DFT results

crystal	symmetry	method	result
Cr2Cu5Ga3	P21/m	r²SCAN	ρ 8.10 g cm⁻³; E_hull (compound itself excluded from the hull) 16 meV per atom; cohesive energy of the solid 3.59 eV per atom; total density of states (TDOS) at EF 0.34 per eV per atom
CuIr2O5	Cmmm	r²SCAN	ρ 9.51 g cm⁻³; E_hull (compound itself excluded from the hull) 70 meV per atom; cohesive energy of the solid 4.88 eV per atom; total density of states (TDOS) at EF 0.45 per eV per atom
Ti4Te5	C2/m	r²SCAN+rVV10	ρ 6.28 g cm⁻³; E_hull (compound itself excluded from the hull) 14 meV per atom; cohesive energy of the solid 4.43 eV per atom; total density of states (TDOS) at EF 0.41 per eV per atom
tetragonal Sr2FeOsO6	-	r²SCAN+U	ρ 7.05 g cm⁻³; E_hull (compound itself excluded from the hull) -71 meV per atom
LaAu3O6	Pmmn	r²SCAN	ρ 8.99 g cm⁻³; cohesive energy of the solid 4.26 eV per atom
ZnHfMoO6	P21/c	r²SCAN	ρ 7.05 g cm⁻³; E_hull (compound itself excluded from the hull) 80 meV per atom; cohesive energy of the solid 5.90 eV per atom
Mg4HfN4	R-3m	r²SCAN	ρ 5.40 g cm⁻³; E_hull (compound itself excluded from the hull) 115 meV per atom; cohesive energy of the solid 4.74 eV per atom
Cr2Bi3	P-3m1	r²SCAN+rVV10	ρ 9.14 g cm⁻³; E_hull (compound itself excluded from the hull) 45 meV per atom; cohesive energy of the solid 2.98 eV per atom; total density of states (TDOS) at EF 0.20 per eV per atom
Cu5FeSc2Ga3AlO13	P3m1	r²SCAN+U	ρ 5.33 g cm⁻³; E_hull (compound itself excluded from the hull) 43 meV per atom
RuWO4	P-421m	r²SCAN+U	ρ 8.90 g cm⁻³; E_hull (compound itself excluded from the hull) 85 meV per atom
Sr3Nb2CS4	P2/c	r²SCAN	ρ 4.29 g cm⁻³; E_hull (compound itself excluded from the hull) 72 meV per atom; cohesive energy of the solid 5.56 eV per atom; total density of states (TDOS) at EF 0.16 per eV per atom
Zn3O	Cmcm	r²SCAN	ρ 5.88 g cm⁻³; E_hull (compound itself excluded from the hull) 385 meV per atom; cohesive energy of the solid 2.25 eV per atom; total density of states (TDOS) at EF 0.17 per eV per atom
CuPdO2	Fmmm	r²SCAN+U	ρ 7.20 g cm⁻³; E_hull (compound itself excluded from the hull) 21 meV per atom
Zr3NbWMoB2N4	Amm2	r²SCAN	ρ 8.90 g cm⁻³; E_hull (compound itself excluded from the hull) 50 meV per atom; cohesive energy of the solid 7.04 eV per atom; total density of states (TDOS) at EF 0.29 per eV per atom
LaBiPdS5	P21/c	r²SCAN+rVV10	ρ 5.25 g cm⁻³; E_hull (compound itself excluded from the hull) 89 meV per atom; cohesive energy of the solid 4.32 eV per atom
Li3MgMn4SiAs3	Pmm2	r²SCAN	ρ 4.17 g cm⁻³; cohesive energy of the solid 3.28 eV per atom; total density of states (TDOS) at EF 0.038 per eV per atom